Relaxed structures from a DFT study of an In vacancy near the interface of pseudomorphic In0.5Ga0.5As on InP(001)

They can include metastable forms and reference structures, such as a clean host or a free molecule. Learned potentials proposed many of the starting structures, and made any amorphous part.

A periodic cell (As56Ga24In71P40, charge -2, net moment 1 μB), relaxed in r2SCAN:
191
Lattice="11.8138 0 0 0 11.8138 0 0 0 35.5036" pbc="T T T"
As 4.374 1.568 0.776
As 10.281 1.568 0.778
As 1.532 4.338 0.776
As 7.439 4.339 0.777
As 4.375 7.475 0.777
As 10.281 7.476 0.776
As 1.532 10.246 0.778
As 7.439 10.246 0.776
In 0 0 2.235
In 5.907 0 2.231
In 0 5.907 2.231
In 5.907 5.907 2.232
Ga 2.952 2.952 2.261
Ga 8.86 2.954 2.262
Ga 2.954 8.86 2.262
Ga 8.861 8.862 2.261
As 1.601 1.464 3.709
As 7.509 1.462 3.705
As 4.304 4.443 3.706
As 10.211 4.446 3.705
As 1.602 7.369 3.705
As 7.509 7.371 3.706
As 10.212 10.35 3.709
As 4.304 10.352 3.706
Ga 8.862 0.002 5.2
In 5.904 2.95 5.178
In -0.001 2.958 5.183
Ga 2.951 5.904 5.197
Ga 8.862 5.91 5.197
In 0 8.856 5.183
In 5.909 8.864 5.178
Ga 2.951 11.812 5.2
As 4.314 1.474 6.646
As 10.227 1.475 6.648
As 7.495 4.434 6.64
As 4.317 7.38 6.64
As 1.585 10.339 6.648
As 7.499 10.341 6.647
As 1.585 4.44 6.653
As 10.228 7.375 6.653
In 5.906 0 8.145
Ga 2.938 2.945 8.125
Ga 8.861 2.959 8.12
In 5.906 5.907 8.137
Ga 2.952 8.855 8.12
Ga 8.874 8.87 8.125
In -0.001 0 8.156
In -0.001 5.907 8.171
As 1.596 1.484 9.598
As 7.506 1.493 9.579
As 4.303 4.423 9.574
As 10.227 4.396 9.606
As 1.585 7.418 9.606
As 7.509 7.392 9.574
As 4.306 10.322 9.578
As 10.216 10.331 9.598
Ga 8.897 0.048 11.088
In 11.762 2.863 11.147
In 5.901 2.951 11.066
Ga 2.931 5.896 11.053
Ga 8.881 5.918 11.053
In 5.911 8.864 11.066
In 0.05 8.952 11.147
Ga 2.915 11.767 11.088
As 4.305 1.465 12.495
As 1.586 4.411 12.506
As 7.511 4.437 12.497
As 4.301 7.378 12.497
As 10.227 7.404 12.506
As 7.507 10.35 12.495
As 10.328 1.287 12.656
As 1.484 10.528 12.655
Ga 8.907 2.887 13.909
Ga 2.906 8.929 13.909
In 5.906 0.001 13.975
Ga 2.872 2.858 14.008
In 0 5.907 13.975
In 5.906 5.907 13.998
Ga 8.941 8.957 14.007
As 1.4 1.244 15.142
As 10.412 10.572 15.142
As 7.51 1.502 15.419
As 4.281 4.389 15.394
As 10.225 4.373 15.407
As 1.588 7.442 15.407
As 7.532 7.426 15.394
As 4.303 10.313 15.419
Ga 2.873 0.082 16.731
Ga 8.939 11.734 16.731
In 0.083 2.826 16.764
Ga 2.936 5.909 16.818
Ga 8.876 5.906 16.818
In 11.73 8.989 16.764
In 5.897 2.955 16.892
In 5.916 8.86 16.891
As 4.343 1.369 18.292
As 10.274 1.373 18.271
As 1.517 4.488 18.265
As 7.453 4.532 18.31
As 4.36 7.283 18.311
As 10.296 7.327 18.265
As 1.538 10.441 18.271
As 7.47 10.445 18.292
In 8.879 2.94 19.832
In 2.95 2.958 19.838
In 2.934 8.875 19.832
In 8.863 8.857 19.838
In 0 0.001 19.869
In 5.907 0.001 19.876
In 0 5.908 19.854
In 5.907 5.907 19.905
P 1.466 1.499 21.36
P 7.379 1.498 21.357
P 4.433 4.406 21.369
P 10.347 4.417 21.352
P 1.466 7.398 21.352
P 7.38 7.409 21.369
P 4.434 10.316 21.357
P 10.347 10.316 21.36
In 2.952 0.003 22.806
In 0 2.958 22.845
In 2.95 5.91 22.811
In 8.864 5.905 22.811
In -0.001 8.857 22.845
In 8.861 11.812 22.806
In 5.91 2.95 22.851
In 5.903 8.865 22.851
P 4.424 1.468 24.325
P 10.331 1.472 24.32
P 1.481 4.439 24.326
P 7.39 4.437 24.325
P 4.423 7.377 24.325
P 10.332 7.376 24.326
P 1.482 10.343 24.32
P 7.389 10.347 24.325
In 0 0 25.791
In 5.907 0 25.798
In 2.953 2.954 25.795
In 8.861 2.953 25.796
In 0 5.907 25.798
In 5.907 5.907 25.795
In 2.952 8.862 25.796
In 8.86 8.861 25.795
P 1.475 1.476 27.284
P 7.382 1.477 27.287
P 4.431 4.431 27.285
P 10.338 4.43 27.287
P 1.475 7.385 27.287
P 7.382 7.384 27.285
P 4.431 10.338 27.287
P 10.339 10.339 27.284
In 2.953 0.001 28.763
In 8.861 0 28.763
In 0 2.953 28.762
In 5.907 2.954 28.762
In 2.953 5.907 28.763
In 8.86 5.907 28.763
In -0.001 8.862 28.762
In 5.907 8.86 28.762
P 4.424 1.485 30.247
P 10.332 1.485 30.247
P 1.482 4.422 30.247
P 7.389 4.423 30.247
P 4.425 7.392 30.247
P 10.331 7.392 30.247
P 1.482 10.33 30.247
P 7.389 10.329 30.247
In 0 0 31.709
In 5.907 0 31.709
In 2.953 2.954 31.749
In 8.86 2.954 31.749
In 0 5.907 31.709
In 5.907 5.907 31.709
In 2.953 8.861 31.749
In 8.86 8.861 31.749
P 1.47 1.454 33.21
P 7.377 1.454 33.21
P 4.436 4.453 33.21
P 10.343 4.453 33.21
P 1.47 7.361 33.21
P 7.377 7.361 33.21
P 4.436 10.36 33.21
P 10.343 10.36 33.21
In 2.953 0 34.725
In 8.86 0.001 34.725
In -0.001 2.953 34.675
In 5.906 2.954 34.674
In 2.953 5.907 34.725
In 8.86 5.907 34.725
In 0 8.861 34.675
In 5.907 8.86 34.674

A periodic cell (As56Ga24In71P40, charge +1), relaxed in r2SCAN:
191
Lattice="11.8138 0 0 0 11.8138 0 0 0 35.5036" pbc="T T T"
As 4.358 1.573 0.774
As 10.268 1.566 0.776
As 1.52 4.336 0.773
As 7.426 4.336 0.776
As 4.36 7.478 0.777
As 10.265 7.477 0.775
As 1.514 10.246 0.776
As 7.425 10.241 0.774
Ga 8.845 2.949 2.244
Ga 2.937 2.956 2.247
In 5.889 5.904 2.211
In 11.796 5.903 2.205
Ga 2.934 8.862 2.243
Ga 8.84 8.856 2.247
In 5.887 11.811 2.204
In 11.792 11.809 2.219
As 1.581 1.464 3.702
As 7.487 1.454 3.695
As 10.194 4.444 3.696
As 4.285 4.45 3.706
As 1.581 7.365 3.695
As 7.488 7.363 3.704
As 10.183 10.349 3.709
As 4.282 10.359 3.696
In 5.889 2.948 5.142
In 11.785 8.845 5.146
In 5.878 8.861 5.14
Ga 2.933 0.006 5.171
In 11.793 2.956 5.151
Ga 2.929 5.915 5.175
Ga 8.841 5.897 5.17
Ga 8.822 11.807 5.178
As 4.3 1.482 6.64
As 10.192 1.475 6.628
As 1.564 4.441 6.641
As 7.475 4.421 6.634
As 4.29 7.396 6.64
As 10.201 7.364 6.641
As 1.559 10.337 6.619
As 7.445 10.335 6.648
Ga 8.834 2.942 8.089
Ga 2.944 2.975 8.079
In 5.887 5.909 8.09
In 11.784 5.894 8.134
Ga 8.814 8.836 8.069
Ga 2.918 8.881 8.082
In 5.856 11.81 8.137
In 11.772 11.8 8.085
As 1.561 1.492 9.524
As 10.173 10.303 9.536
As 7.485 1.472 9.59
As 4.298 4.44 9.577
As 10.194 4.382 9.596
As 1.561 7.428 9.574
As 7.471 7.378 9.572
As 4.229 10.344 9.616
Ga 2.837 0.041 11.039
In 5.903 2.969 11.046
Ga 8.825 5.878 11.019
Ga 2.951 5.97 10.997
In 11.727 8.848 11.046
In 5.86 8.853 11.027
Ga 8.817 11.741 11.009
In 11.804 2.895 11.051
As 1.533 4.506 12.447
As 10.244 1.326 12.523
As 4.279 1.448 12.511
As 7.515 4.412 12.531
As 10.197 7.314 12.501
As 4.261 7.428 12.53
As 7.43 10.341 12.501
As 1.392 10.433 12.566
Ga 3.204 3.275 13.675
Ga 8.832 8.838 13.875
In 5.879 0 14.044
Ga 8.939 2.943 13.989
In 5.94 5.968 13.977
Ga 2.886 8.945 13.994
As 11.777 0.091 14.063
In 11.77 5.883 14.056
As 10.258 10.349 15.273
As 7.526 1.505 15.413
As 4.341 4.44 15.447
As 1.589 7.415 15.422
As 7.554 7.421 15.449
As 10.432 4.177 15.514
As 4.152 10.461 15.483
In 0.555 2.419 16.704
Ga 8.93 0.041 16.831
Ga 8.967 5.814 16.833
Ga 2.724 0.252 16.913
In 5.933 2.93 16.933
Ga 2.923 5.914 16.881
In 0.029 8.916 16.894
In 5.859 8.92 16.89
As 10.396 1.408 18.244
As 1.522 4.433 18.239
As 7.478 4.529 18.313
As 4.381 7.291 18.31
As 10.297 7.303 18.281
As 7.492 10.44 18.27
As 4.369 1.4 18.353
As 1.54 10.455 18.363
In 8.935 2.95 19.833
In 2.977 3.007 19.905
In 0.027 5.875 19.866
In 5.932 5.915 19.929
In 2.979 8.855 19.896
In 8.867 8.851 19.872
In 5.953 11.809 19.917
In 11.778 11.804 19.96
P 7.43 1.507 21.345
P 1.483 1.504 21.364
P 4.471 4.429 21.396
P 10.372 4.414 21.357
P 1.481 7.379 21.35
P 7.394 7.409 21.378
P 4.467 10.323 21.367
P 10.333 10.292 21.395
In 2.966 0.01 22.831
In 8.882 5.901 22.835
In 5.946 2.947 22.869
In 0.022 2.953 22.875
In 2.968 5.913 22.852
In 0.016 8.837 22.873
In 5.921 8.863 22.888
In 8.867 11.812 22.852
P 4.447 1.471 24.321
P 10.345 1.473 24.329
P 1.494 4.439 24.335
P 7.41 4.437 24.331
P 4.436 7.383 24.339
P 10.344 7.369 24.335
P 1.497 10.338 24.316
P 7.397 10.347 24.342
In 5.911 0.001 25.822
In 2.97 2.95 25.81
In 8.874 2.951 25.819
In 0.01 5.902 25.823
In 5.919 5.903 25.814
In 2.96 8.865 25.819
In 8.872 8.857 25.817
In 0.013 11.808 25.806
P 1.485 1.474 27.283
P 7.389 1.477 27.292
P 4.44 4.43 27.289
P 10.346 4.428 27.296
P 1.482 7.385 27.291
P 7.389 7.382 27.29
P 4.435 10.339 27.295
P 10.348 10.338 27.287
In 2.955 0 28.776
In 0.008 2.947 28.77
In 5.911 2.952 28.773
In 2.958 5.905 28.772
In 8.864 5.904 28.775
In 0.003 8.859 28.773
In 5.91 8.857 28.771
In 8.865 11.811 28.771
P 10.333 1.483 30.248
P 1.484 4.421 30.248
P 4.425 7.391 30.25
P 7.389 10.329 30.249
P 4.425 1.485 30.251
P 7.389 4.422 30.251
P 10.332 7.391 30.251
P 1.481 10.329 30.251
In 8.858 2.95 31.749
In 5.903 5.904 31.709
In 11.811 5.903 31.708
In 2.95 8.858 31.75
In 8.856 8.858 31.749
In 5.903 11.811 31.709
In 11.809 11.81 31.709
In 2.951 2.952 31.75
P 1.464 1.453 33.21
P 7.371 1.452 33.211
P 4.43 4.454 33.212
P 10.337 4.452 33.212
P 1.464 7.36 33.211
P 7.37 7.359 33.211
P 4.429 10.361 33.213
P 10.336 10.359 33.211
In 11.804 2.948 34.664
In 5.897 2.951 34.663
In 2.944 5.906 34.716
In 8.85 5.904 34.716
In 5.896 8.856 34.663
In 11.802 8.857 34.664
In 2.941 11.812 34.717
In 8.85 11.81 34.716

A periodic cell (As56Ga24In71P40, charge +2, net moment 1 μB), relaxed in r2SCAN:
191
Lattice="11.8138 0 0 0 11.8138 0 0 0 35.5036" pbc="T T T"
As 4.374 1.573 0.787
As 10.284 1.568 0.793
As 1.536 4.338 0.787
As 7.441 4.341 0.791
As 4.377 7.477 0.789
As 10.281 7.48 0.787
As 1.534 10.25 0.795
As 7.442 10.245 0.788
In 0 0.002 2.239
In 5.907 0.002 2.221
In 0.001 5.909 2.22
In 5.908 5.909 2.231
Ga 2.954 2.955 2.262
Ga 8.86 2.954 2.261
Ga 2.955 8.86 2.261
Ga 8.861 8.862 2.262
As 1.607 1.469 3.73
As 7.511 1.456 3.717
As 4.306 4.449 3.725
As 10.215 4.452 3.715
As 1.604 7.363 3.716
As 7.513 7.367 3.726
As 10.214 10.346 3.729
As 4.309 10.358 3.716
Ga 8.863 0.001 5.199
In 5.908 2.947 5.17
In 0.001 2.969 5.176
Ga 2.95 5.909 5.201
Ga 8.868 5.905 5.201
In 0.003 8.845 5.176
In 5.909 8.867 5.17
Ga 2.956 11.811 5.2
As 10.236 1.478 6.648
As 1.587 10.334 6.649
As 4.32 1.479 6.664
As 1.585 4.449 6.679
As 7.508 4.419 6.653
As 4.314 7.394 6.654
As 10.238 7.364 6.677
As 7.502 10.333 6.665
Ga 8.876 2.943 8.118
Ga 2.942 2.952 8.122
In 5.91 5.905 8.107
Ga 2.942 8.867 8.119
Ga 8.878 8.856 8.122
In 0.004 11.812 8.131
In 5.91 11.811 8.145
In 0 5.904 8.201
As 1.597 1.471 9.595
As 7.527 1.481 9.589
As 4.306 4.439 9.566
As 10.239 4.36 9.641
As 7.516 7.371 9.568
As 1.582 7.45 9.642
As 4.294 10.329 9.591
As 10.222 10.343 9.594
In 5.919 2.97 11.025
Ga 2.933 5.902 11.041
Ga 8.883 5.901 11.041
In 5.899 8.835 11.026
Ga 2.94 11.812 11.086
Ga 8.876 11.812 11.087
In 11.792 2.819 11.172
In 0.019 8.987 11.169
As 4.347 1.483 12.472
As 1.587 4.412 12.495
As 7.513 4.433 12.484
As 4.302 7.374 12.483
As 10.227 7.397 12.493
As 7.467 10.331 12.473
As 10.282 1.254 12.696
As 1.537 10.553 12.691
Ga 8.872 2.898 13.922
Ga 2.94 8.91 13.921
Ga 8.887 8.918 13.945
Ga 2.918 2.881 13.951
In 0.001 5.903 13.968
In 5.905 5.902 13.975
In 5.903 11.81 13.974
As 1.488 1.24 15.106
As 10.303 10.562 15.12
As 7.472 1.524 15.411
As 4.279 4.396 15.383
As 10.218 4.377 15.381
As 1.592 7.437 15.38
As 7.527 7.413 15.385
As 4.333 10.291 15.415
Ga 2.912 0.025 16.745
In 0.034 2.799 16.738
In 11.78 9.011 16.74
Ga 2.926 5.902 16.821
Ga 8.882 5.908 16.825
Ga 8.887 11.799 16.751
In 5.883 2.978 16.911
In 5.926 8.835 16.91
As 1.508 4.453 18.216
As 10.299 7.363 18.216
As 4.335 1.379 18.272
As 10.274 1.365 18.264
As 7.453 4.544 18.301
As 4.353 7.27 18.299
As 7.472 10.438 18.272
As 1.536 10.454 18.265
In 11.809 5.907 19.831
In 2.933 8.863 19.85
In 5.902 0.002 19.884
In 11.811 0 19.903
In 2.935 2.952 19.858
In 8.874 2.951 19.852
In 5.903 5.907 19.931
In 8.87 8.863 19.858
P 7.375 1.498 21.338
P 10.349 4.43 21.326
P 1.459 7.385 21.325
P 4.431 10.317 21.336
P 1.46 1.5 21.357
P 4.426 4.401 21.354
P 7.381 7.414 21.354
P 10.346 10.316 21.357
In 2.951 0.001 22.824
In 8.856 0.001 22.824
In 2.944 5.908 22.824
In 8.863 5.908 22.824
In 5.906 2.947 22.863
In 11.809 2.969 22.857
In 11.812 8.846 22.856
In 5.901 8.869 22.862
P 4.423 1.468 24.317
P 10.327 1.479 24.308
P 1.478 4.442 24.32
P 7.388 4.438 24.31
P 4.421 7.378 24.31
P 10.331 7.375 24.319
P 1.481 10.337 24.308
P 7.385 10.349 24.317
In 5.905 0.002 25.811
In 11.812 0.002 25.794
In 2.952 2.955 25.805
In 8.857 2.956 25.806
In 5.905 5.909 25.802
In 11.812 5.909 25.812
In 2.952 8.861 25.806
In 8.858 8.862 25.805
P 1.473 1.476 27.277
P 7.381 1.48 27.283
P 4.431 4.433 27.279
P 10.336 4.432 27.283
P 1.475 7.387 27.284
P 7.38 7.385 27.28
P 4.43 10.338 27.282
P 10.338 10.342 27.276
In 2.951 0.002 28.767
In 8.861 0.003 28.767
In -0.001 2.954 28.766
In 5.905 2.958 28.768
In 2.953 5.909 28.769
In 8.858 5.91 28.769
In 5.906 8.862 28.768
In 11.813 8.866 28.766
P 4.424 1.487 30.247
P 10.332 1.487 30.248
P 1.482 4.425 30.247
P 7.389 4.426 30.249
P 4.424 7.394 30.248
P 10.332 7.395 30.247
P 1.482 10.333 30.248
P 7.389 10.333 30.247
In 0 0.003 31.71
In 5.906 0.004 31.71
In 2.952 2.956 31.75
In 8.86 2.956 31.75
In 0 5.91 31.71
In 5.906 5.91 31.71
In 2.953 8.863 31.749
In 8.86 8.863 31.749
P 1.47 1.456 33.217
P 7.378 1.457 33.218
P 4.437 4.456 33.216
P 10.345 4.455 33.218
P 1.471 7.365 33.219
P 7.378 7.364 33.216
P 4.436 10.363 33.217
P 10.345 10.363 33.216
In 2.952 0.002 34.723
In 8.861 0.002 34.723
In 0 2.954 34.673
In 5.907 2.958 34.672
In 2.954 5.909 34.722
In 8.86 5.909 34.721
In 0 8.866 34.673
In 5.906 8.863 34.671

A periodic cell (As56Ga24In71P40, charge +3), relaxed in r2SCAN:
191
Lattice="11.8138 0 0 0 11.8138 0 0 0 35.5036" pbc="T T T"
As 4.368 1.573 0.786
As 10.279 1.568 0.794
As 1.532 4.339 0.787
As 7.436 4.341 0.79
As 4.37 7.477 0.79
As 10.275 7.48 0.786
As 1.529 10.249 0.796
As 7.439 10.244 0.789
In 5.898 0.004 2.223
In 11.808 0.004 2.243
In 5.901 5.911 2.233
In 11.807 5.91 2.221
Ga 2.947 2.956 2.266
Ga 8.853 2.956 2.265
Ga 2.946 8.86 2.267
Ga 8.855 8.862 2.269
As 7.51 1.449 3.716
As 1.607 1.464 3.732
As 4.306 4.444 3.725
As 10.214 4.447 3.714
As 1.602 7.355 3.717
As 7.513 7.359 3.728
As 10.214 10.339 3.732
As 4.307 10.352 3.717
Ga 8.86 -0.001 5.203
In 5.904 2.943 5.174
In 11.81 2.967 5.179
Ga 2.947 5.905 5.205
Ga 8.867 5.9 5.205
In -0.001 8.839 5.182
In 5.906 8.864 5.172
Ga 2.954 11.809 5.204
As 10.238 1.47 6.65
As 1.587 10.324 6.649
As 4.323 1.47 6.667
As 1.589 4.438 6.68
As 7.512 4.407 6.656
As 10.241 7.346 6.684
As 4.316 7.384 6.654
As 7.505 10.322 6.664
Ga 2.944 2.946 8.127
Ga 8.882 2.936 8.125
In 5.909 5.897 8.108
Ga 8.879 8.848 8.12
Ga 2.942 8.86 8.117
In 0.002 11.805 8.133
In 5.914 11.804 8.147
In 0.004 5.891 8.211
As 1.603 1.456 9.597
As 7.529 1.476 9.593
As 4.307 4.431 9.569
As 1.586 7.441 9.643
As 7.523 7.357 9.566
As 4.298 10.317 9.587
As 10.223 10.331 9.594
As 10.247 4.337 9.659
In 5.921 2.968 11.03
Ga 2.935 5.897 11.044
Ga 8.891 5.895 11.044
In 5.896 8.819 11.018
Ga 2.951 11.803 11.082
Ga 8.868 11.791 11.084
In 0.001 2.8 11.188
In 0.021 8.981 11.169
As 4.348 1.478 12.473
As 1.592 4.407 12.504
As 7.518 4.429 12.485
As 4.305 7.367 12.486
As 10.231 7.395 12.497
As 7.456 10.319 12.468
As 10.262 1.235 12.709
As 1.544 10.549 12.689
Ga 8.866 2.898 13.937
Ga 2.948 8.909 13.922
Ga 8.887 8.923 13.935
Ga 2.926 2.879 13.954
In 0.003 5.903 13.968
In 5.914 5.901 13.979
In 5.905 11.808 13.972
As 1.49 1.236 15.1
As 10.294 10.593 15.097
As 7.459 1.53 15.417
As 4.28 4.402 15.386
As 10.223 4.376 15.383
As 1.593 7.44 15.379
As 7.533 7.42 15.386
As 4.336 10.291 15.418
Ga 2.917 0.035 16.742
Ga 8.882 0.001 16.747
In 0.032 2.801 16.742
In 11.791 9.032 16.722
Ga 2.926 5.906 16.821
Ga 8.886 5.916 16.824
In 5.878 2.991 16.917
In 5.929 8.838 16.912
As 1.511 4.452 18.213
As 10.304 7.378 18.205
As 4.338 1.384 18.275
As 10.276 1.365 18.264
As 7.459 4.551 18.302
As 4.355 7.273 18.298
As 7.478 10.442 18.268
As 1.54 10.465 18.261
In 11.807 5.917 19.823
In 2.933 8.871 19.845
In -0.001 0.004 19.905
In 5.906 0.01 19.882
In 2.935 2.958 19.862
In 8.877 2.959 19.852
In 5.903 5.914 19.931
In 8.875 8.872 19.857
P 7.382 1.501 21.335
P 10.354 4.436 21.322
P 1.463 7.388 21.318
P 7.387 7.419 21.349
P 4.437 10.32 21.33
P 1.464 1.502 21.357
P 4.43 4.404 21.353
P 10.352 10.318 21.357
In 2.956 0.004 22.822
In 8.861 0.005 22.823
In 2.946 5.913 22.821
In 8.865 5.914 22.822
In 5.909 2.95 22.861
In 11.812 2.975 22.855
In 0.003 8.848 22.855
In 5.904 8.874 22.859
P 4.427 1.47 24.314
P 10.331 1.484 24.305
P 1.482 4.446 24.316
P 7.392 4.441 24.306
P 4.425 7.382 24.305
P 10.334 7.378 24.316
P 1.486 10.338 24.304
P 7.388 10.352 24.313
In 0 0.005 25.792
In 5.907 0.005 25.811
In 2.953 2.958 25.803
In 8.859 2.959 25.805
In -0.001 5.912 25.812
In 5.906 5.912 25.799
In 2.954 8.864 25.805
In 8.859 8.865 25.803
P 1.474 1.48 27.274
P 7.382 1.484 27.281
P 4.432 4.436 27.276
P 10.336 4.435 27.281
P 1.476 7.39 27.28
P 7.38 7.388 27.276
P 4.431 10.341 27.28
P 10.339 10.345 27.273
In 2.95 0.005 28.767
In 8.859 0.005 28.767
In 5.904 2.961 28.768
In 11.811 2.956 28.766
In 2.952 5.911 28.768
In 8.857 5.912 28.768
In 5.905 8.864 28.768
In 11.811 8.868 28.766
P 4.421 1.49 30.245
P 10.329 1.49 30.246
P 1.479 4.428 30.245
P 7.386 4.429 30.247
P 4.421 7.397 30.246
P 10.329 7.399 30.244
P 1.479 10.336 30.246
P 7.387 10.336 30.246
In 5.902 0.006 31.712
In 11.809 0.006 31.711
In 5.902 5.913 31.711
In 11.809 5.914 31.711
In 2.948 8.866 31.75
In 2.947 2.958 31.75
In 8.856 2.959 31.751
In 8.855 8.865 31.75
P 1.465 1.458 33.217
P 7.374 1.459 33.218
P 4.432 4.458 33.214
P 10.34 4.458 33.216
P 1.466 7.368 33.218
P 7.373 7.367 33.217
P 4.432 10.365 33.216
P 10.339 10.365 33.215
In 2.945 0.004 34.724
In 8.855 0.004 34.725
In 5.9 2.961 34.673
In 11.807 2.957 34.675
In 2.948 5.911 34.722
In 8.854 5.911 34.723
In 5.899 8.865 34.675
In 11.807 8.869 34.675

A periodic cell (As56Ga24In71P40, net moment 1 μB), relaxed in r2SCAN:
191
Lattice="11.8138 0 0 0 11.8138 0 0 0 35.5036" pbc="T T T"
As 4.351 1.578 0.781
As 10.261 1.571 0.781
As 1.512 4.343 0.778
As 7.418 4.342 0.781
As 4.353 7.482 0.781
As 10.258 7.482 0.78
As 7.418 10.248 0.779
As 1.507 10.252 0.782
In 5.878 0 2.218
In 11.784 0.001 2.233
In 5.879 5.908 2.226
In 11.786 5.908 2.22
Ga 2.924 2.962 2.259
Ga 8.834 2.953 2.255
Ga 2.924 8.866 2.255
Ga 8.831 8.862 2.259
As 1.565 1.476 3.716
As 7.474 1.464 3.706
As 4.27 4.458 3.717
As 10.18 4.451 3.707
As 1.567 7.374 3.707
As 7.473 7.373 3.715
As 4.269 10.364 3.707
As 10.17 10.357 3.719
Ga 2.919 0.016 5.188
Ga 8.808 0.002 5.198
In 5.869 2.953 5.163
In 11.771 2.964 5.178
Ga 2.912 5.922 5.196
Ga 8.823 5.903 5.188
In 5.86 8.866 5.165
In 11.772 8.856 5.166
As 7.451 4.432 6.648
As 1.539 10.356 6.632
As 4.281 1.488 6.658
As 10.165 1.486 6.653
As 1.545 4.45 6.659
As 4.267 7.405 6.661
As 10.183 7.373 6.651
As 7.425 10.35 6.663
In 11.764 0.012 8.115
Ga 8.791 2.948 8.124
Ga 2.917 2.976 8.11
In 5.856 5.906 8.119
Ga 8.796 8.848 8.085
Ga 2.893 8.899 8.108
In 5.841 0.01 8.173
In 11.765 5.908 8.159
As 10.152 10.325 9.543
As 1.545 1.503 9.568
As 7.429 1.504 9.645
As 4.269 4.438 9.601
As 10.169 4.387 9.603
As 1.543 7.443 9.592
As 7.444 7.391 9.577
As 4.203 10.365 9.641
Ga 8.793 5.881 11.023
Ga 2.91 5.952 11.031
In 5.836 8.864 11.044
Ga 8.795 11.763 11.022
Ga 2.853 0.077 11.112
In 11.798 2.945 11.091
In 11.71 8.873 11.057
In 5.789 2.95 11.151
As 10.235 1.341 12.533
As 7.483 4.414 12.528
As 1.536 4.511 12.487
As 10.158 7.344 12.485
As 4.245 7.422 12.53
As 7.402 10.366 12.506
As 1.386 10.438 12.594
As 4.134 1.525 12.657
Ga 8.807 8.855 13.873
In 5.832 0.04 14.02
Ga 8.911 2.958 13.995
In 5.899 5.943 13.988
In 11.739 5.901 14.008
Ga 2.873 8.914 14.011
As 11.767 0.097 14.078
Ga 2.692 3.041 14.131
As 10.25 10.344 15.272
As 7.511 1.504 15.413
As 4.311 4.428 15.422
As 1.591 7.376 15.429
As 7.553 7.404 15.427
As 10.411 4.209 15.491
As 4.206 10.394 15.475
In 0.791 2.479 16.346
Ga 8.974 0.08 16.823
Ga 8.966 5.812 16.812
In 5.912 2.964 16.905
Ga 2.985 5.896 16.893
In 0.035 8.894 16.87
In 5.916 8.901 16.894
Ga 2.818 0.098 16.951
As 10.553 1.482 18.088
As 1.539 4.397 18.187
As 4.399 1.382 18.346
As 7.501 4.51 18.304
As 4.419 7.296 18.324
As 10.306 7.289 18.27
As 7.536 10.454 18.261
As 1.546 10.391 18.388
In 9.02 2.916 19.745
In 0.052 5.839 19.819
In 11.79 0.026 19.889
In 2.981 2.988 19.868
In 5.965 5.897 19.917
In 3.006 8.824 19.913
In 8.894 8.85 19.855
In 5.989 11.805 19.906
P 7.489 1.51 21.307
P 10.394 4.396 21.331
P 1.493 7.34 21.341
P 1.5 1.492 21.35
P 4.487 4.408 21.373
P 7.419 7.405 21.369
P 4.493 10.319 21.363
P 10.368 10.309 21.359
In 2.986 0.004 22.812
In 5.982 2.937 22.828
In 2.989 5.888 22.836
In 8.909 5.888 22.807
In 0.037 8.834 22.834
In 8.895 11.806 22.825
In 0.041 2.944 22.852
In 5.944 8.855 22.874
P 4.476 1.468 24.299
P 10.365 1.466 24.319
P 1.511 4.425 24.329
P 7.43 4.43 24.313
P 4.453 7.372 24.325
P 10.365 7.367 24.313
P 1.514 10.329 24.3
P 7.421 10.344 24.328
In 2.993 2.939 25.793
In 8.89 2.944 25.802
In 0.026 5.899 25.802
In 5.937 5.894 25.796
In 8.891 8.849 25.798
In 2.975 8.855 25.801
In 0.03 11.799 25.79
In 5.93 11.809 25.803
P 1.502 1.467 27.273
P 7.402 1.474 27.283
P 4.455 4.425 27.28
P 10.359 4.427 27.284
P 1.494 7.381 27.283
P 7.404 7.378 27.279
P 4.449 10.335 27.282
P 10.362 10.333 27.279
In 0.02 2.943 28.756
In 5.922 2.947 28.765
In 2.969 5.9 28.762
In 8.875 5.9 28.765
In 0.014 8.854 28.765
In 5.921 8.853 28.76
In 2.967 11.807 28.766
In 8.876 11.806 28.761
P 4.432 1.483 30.247
P 10.341 1.483 30.242
P 1.491 4.419 30.243
P 7.397 4.421 30.247
P 4.432 7.39 30.244
P 10.339 7.39 30.246
P 1.489 10.328 30.247
P 7.396 10.327 30.243
In 2.955 2.95 31.747
In 8.864 2.948 31.746
In 0.002 5.9 31.706
In 5.908 5.902 31.707
In 2.955 8.856 31.747
In 8.861 8.856 31.747
In 0.001 11.809 31.707
In 5.909 11.808 31.707
P 1.464 1.455 33.211
P 7.372 1.454 33.211
P 4.431 4.455 33.212
P 10.338 4.453 33.212
P 1.464 7.362 33.211
P 7.371 7.361 33.211
P 4.43 10.362 33.213
P 10.337 10.361 33.21
In 2.94 0 34.723
In 11.802 2.949 34.67
In 5.895 2.951 34.669
In 2.943 5.906 34.721
In 8.848 5.904 34.721
In 5.894 8.857 34.669
In 11.801 8.858 34.67
In 8.849 11.811 34.721
